Computed values

formula  symmetry  case  functional  remark  result  lab value
PdPtMg₃  Cmcm  (010) face, 15.9 Å film  rev-vdW-DF2  doubtful: it includes the strain energy of another functional's geometry  surface energy γ 0.67 J m⁻²  -
In8Te2Se3S3  Cm  sheet, 2 layers  r2SCAN+D3(BJ)  doubtful  VBM depth below vacuum 5.53 eV  -
Tl2HgSiTe4  I-42m  (001) surface, 14.0 Å film  PBEsol  -  workfunction 5.13 eV  -
GaInTe₂  P3̄m1  sheet, 2 layers  r2SCAN+D3(BJ)  -  VBM depth below vacuum 5.17 eV  -
GeSi₃  Pm  V(Si)⁰ center (site 10 of 12), 32-atom cell  PBEsol  -  calculated HOMO-LUMO gap 0.000 eV  -
B2 CoAl  Pm-3m  -  HSE06  -  density of electronic states g(E) within roughly 0.4 eV on either side of the Fermi level 0.251 states/eV per atom  -
D022 Al₃Ti  -  In(Ti) center, 1 in 16  PBEsol  -  density of electronic states g(E) within roughly 0.4 eV on either side of the Fermi level 0.451 states/eV per atom  -
inverse spinel Al₂NiO₄  Imma  -  DSH  -  calculated largest eigenvalue gap in the neighborhood of the Fermi level 6.575 eV; calculated HOMO-LUMO gap 6.575 eV; max. atomic spin moment ms 1.784 μ_B  Al2NiO4 (spinel, Fd-3m): optical gap 3.34 eV (ceramic, 298 K, UV-Vis absorption)
rutile TiO2  P42/mnm  Re substituting for Ti, 1 in 16  r2SCAN  -  a 4.604 Å; c 2.961 Å; average distance from the impurity site to the 6 nearest atoms 1.989 Å; relative change in volume per atom 0.540 %  -
Al₂Au₅  P1̄  Sn(Al) center, 1 in 8  PBEsol  -  a 6.186 Å; b-axis length 6.368 Å; c 7.601 Å; average distance from the impurity site to the 9 nearest atoms 2.903 Å; relative change in volume per atom 2.658 %  -
La₄Mg₃Ge  P4/mmm  Pb(Mg) center (14-fold site), 1 in 12  HSE06  -  density of electronic states g(E) within roughly 0.4 eV on either side of the Fermi level 0.727 states/eV per atom  -
BiSc₄Sb₂  I4̄2d  V(Sb)⁰ center, 28-atom cell, from the pure elements  SOGGA  doubtful: it includes the strain energy of another functional's geometry  energy of formation 3.84 eV  -
Cd5ZnS5Se  Cm  neutral Cd vacancy (site 2 of 5), 36-atom cell, from the pure elements  r2SCAN+D4  -  energy of formation 4.48 eV  -
ZnTe  F4̄3m  vanadium incorporated on the Zn sublattice, 12.5% V  revM06  -  net magnetic moment of the simulation cell (spin only) 3 μ_B; max. atomic spin moment ms 2.687 μ_B  -
MoNa₂Cl₂F₄  C2/m  -  LDA  doubtful: it includes the strain energy of another functional's geometry  energy relative to the composition-weighted average of Na₂MoF₆ and Na₂MoCl₆ in their P3̄1m forms -6.373 meV atom⁻¹  -
In3GaP4  I212121  neutral P vacancy (next to 2 Ga and 2 In), 32-atom cell, from the pure elements  r2SCAN  doubtful: it includes the strain energy of another functional's geometry  energy of formation 2.89 eV  -